Computed values

We ran r²SCAN on Ag2 Ba1 S4 Sn1 (I222, No. 23) and found that its E_form is -0.93 eV atom⁻¹.